Calculated properties

- Mn3VI8 in R-3m: r²SCAN+U+rVV10 calculated least direct gap 2.64 eV, calculated band gap with spin-orbit coupling 2.49 eV